Computed values

Sr2Sc2Ge2O [I4/mmm]
functional: r2SCAN
magnetic moment per atom: 0.00 μB/atom

LaCoGeN [P4/nmm]
functional: r2SCAN
ρ: 7.45 g/cc
energy relative to competing phases: -46 meV per atom
cohesive energy per atom: 5.19 eV atom⁻¹
DOS at the Fermi level: 0.42 per eV per atom

beta-Ti3Au [Pm-3n]
functional: r2SCAN
formation energy from the elements: -0.38 eV atom⁻¹

beta-Li2TiO3 [C2/c]
functional: r2SCAN+rVV10
ρ: 3.49 g/cc
energy relative to competing phases: -64 meV per atom
cohesive energy per atom: 5.69 eV atom⁻¹
expt.: density = 3.46 g/cm³

double perovskite Sr2AlTaO6, neutral O vacancy defect (VO), oxygen chemical potential at its upper limit
functional: r2SCAN
E_f: 7.06 eV

Y-Pd-Ga compound YPd5Ga2 [I4/mmm], (116) facet
functional: r2SCAN
specific surface energy: 1.44 J/m2

lakargiite (CaZrO3)
functional: derived from HSE06, and from the study of self-trapping (r2SCAN, with the carrier's self-interaction removed), with any spin-orbit correction
calculated Eg (incl. any SOC shift) − small electron polaron level depth: 4.89 eV

IrAl5 [I4/mcm], (110) surface
functional: r2SCAN
specific surface energy: 1.25 J/m2